formula	space group	method	result
MgSi$_{2}$B$_{12}$	Pnma	r2SCAN+rVV10	magnetic moment 0.0 μB per atom
elpasolite-type K$_{2}$LiFeF$_{6}$	Fm$\bar{3}$m	r2SCAN+U	density 3.32 g/cm³; energy above competing phases -25 meV/atom